| formula | symmetry | system | functional | remark | result |
|---|---|---|---|---|---|
| rhombohedral LaAlO3 | - | Ta_{Al}, 1 in 8 | PBEsol+SOC | doubtful: differences from other cells or methods may come from unequal k-meshes, smearings or other settings | largest local magnetic moment (spin contribution) 0.898 μ_B |
| Sc2Ru12P7 | P-6 | S substituting for P (7-fold site), 1 in 14 | HSE06 | - | substitution energy 0.96 eV |
| Li2CaMgCl6 | R3 | Cu_{Ca}, 1 in 4 | PBEsol | - | substitution energy 6.45 eV |
| In5AlAs6 | P31m | neutral As vacancy (site 3 of 3), 36-atom cell, from the pure elements | PBEsol | doubtful | formation enthalpy 2.24 eV |
| Ag6Cu | R-3 | (11-20) surface plane, 7.5 Å film | HSE06 | doubtful: it includes the strain energy of another functional's geometry | surface formation energy 0.95 J/m² |
| Ta2RuN3 | P-62m | (10-10) surface, 4.4 Å film | WC | doubtful: it includes the strain energy of another functional's geometry | surface formation energy 3.48 J/m² |
| TiCoSi | P-62m | Cd substituting for Ti, 1 in 9 | rev-vdW-DF2 | doubtful: the average over energy may be far from the value at the Fermi level itself, and can even change the other way | DOS within ~0.4 eV of EF 0.740 states/eV per atom |
| Rh3Pd | P4/mmm | (110) surface, 7.6 Å film | PBEsol | - | work function Φ 5.23 eV |
| MgRhPdZn | F-43m | - | WC | - | calculated energy gap 0.00 eV |
| Pd2InS3 | P-3m1 | Pb substituting for In, 1 in 6 | SevenNet-l3i5 (machine-learned potential) | - | substitution energy -0.14 eV |
| Mg2ZnN2 | C2/m | (100) surface plane, 13.9 Å film | r2SCAN | - | mean nearest-neighbour distance 1.941 Å; height difference between the highest and lowest nuclei in the film 13.09 Å; separation of the closest pair of atoms 1.794 Å |
| CuCoCr4S8 | F-43m | neutral V_{Cr}, 28-atom cell | HSE06 | - | DOS within ~0.4 eV of EF 0.174 states/eV per atom; spin polarisation near the Fermi level 81.78 %; total magnetization of the cell 22 μ_B; largest local magnetic moment (spin contribution) 2.981 μ_B |